DFT results

When substitutional N on the O site (N<sub>O</sub>) in Y<sub>3</sub>Al<sub>5</sub>O<sub>12</sub> garnet is calculated with r2SCAN (remark: the spin is unsure), the μ_N in the PAW sphere at defect charge state q = +3 is 0.94 Bohr magnetons.